Computed values

According to r2SCAN, LaIr6Ge3Si [P-6m2] has a density of states at the Fermi level with spin-orbit coupling of 0.35 per eV per atom.
According to r2SCAN, AuIr$_2$Ti$_3$ [#123] has a L* value of 78, a CIELAB red-green coordinate a* of -3, a colour coordinate b* of 3 and a C* of 4.
According to r2SCAN, Hf7ZrO16 [I-4m2] has an electric field gradient V$_{zz}$ at Zr of 5.90 ×10²¹ V/m², an asymmetry parameter η of the Zr EFG tensor of 0.00, an absolute value of the nuclear quadrupole coupling constant of zirconium of 25.1 MHz and a highest Zr NQR frequency of 7.53 MHz.
According to r2SCAN, Ga$_6$FeLa$_2$ [#225] has a R at λ = 450 nm of 59 %, a R at λ = 550 nm of 57 %, a R at λ = 633 nm of 58 % and a R at λ = 650 nm of 58 %.
According to r2SCAN, GaNi$_6$Nb [#123] has an absorptive part of the interband relative permittivity at 3 eV of 17 and an absorptive part of the interband relative permittivity at 5 eV of 7.5.
According to r²SCAN+rVV10, MnSrGe [#129] has an absolute value of the nuclear quadrupole coupling constant of manganese of 10.3 MHz, a highest Mn NQR frequency of 3.10 MHz, an electric field gradient V$_{zz}$ at Ge of 2.65 ×10²¹ V/m², an asymmetry parameter η of the Ge EFG tensor of 0.00, an absolute value of the nuclear quadrupole coupling constant of germanium of 12.6 MHz and a highest Ge NQR frequency of 2.09 MHz.
According to r2SCAN, ZnCuTiZr [#28] has a resistivity × MFP, worst axis of 30.0 ×10⁻¹⁶ Ω m² and a current spin polarization of -11 %.
According to r²SCAN+U, Ba2 Ce1 Mo1 O6 [I4/m] has an effective mass of conduction electrons within the a–b plane of 4.2 m0.
According to HSE06, Mn1 O6 Se2 Sr1 [P2₁/c] has a calculated E$_{gap}$ of 4.89 eV.
According to r2SCAN, NiPSe [P213] has a wavelength of the dip in reflectivity of 740 nm and a reflectance at the dip of 40 %.
At the r2SCAN level, Zn$_2$AuLaGe [#107] shows an average QTAIM charge of La of 1.60 e, an average QTAIM charge of Au of -1.21 e, an average QTAIM charge of Zn of 0.20 e and an average QTAIM charge of Ge of -0.79 e.
According to r²SCAN+U, URb$_2$CsO$_4$ [#12] has an E above hull of 0.0 meV atom⁻¹ and a density ρ of 6.00 g/cm3.
According to r2SCAN, NpPO$_4$F [#12] has an energy separation to the next valence band of the same spin of 0.06 eV.
According to r²SCAN+rVV10, ScPuI4 [P2/m] has an average QTAIM charge of Sc of 1.50 e, an average QTAIM charge of Pu of 1.39 e and an average QTAIM charge of I of -0.72 e.
At the r2SCAN level, CuCa$_2$N [#63] shows a R at λ = 450 nm of 42 %, a R at λ = 550 nm of 39 %, a R at λ = 633 nm of 46 % and a R at λ = 650 nm of 48 %.
At the r²SCAN+rVV10 level, C12H10Br3N2Sb [P-1] shows a stiffness coefficient c$_{11}$ of 61.0 GPa, a stiffness coefficient c$_{12}$ of 35.9 GPa, a stiffness coefficient c$_{13}$ of 4.8 GPa, a stiffness coefficient c$_{22}$ of 33.0 GPa, a stiffness coefficient c$_{23}$ of 7.6 GPa and a stiffness coefficient c$_{33}$ of 15.4 GPa.